formula; space group; theory; quadrupole coupling size (Sb) [MHz]; highest NQR line (Sb) [MHz]
NaSb₃F₁₀; P6₃; r2SCAN meta-GGA; 474; 142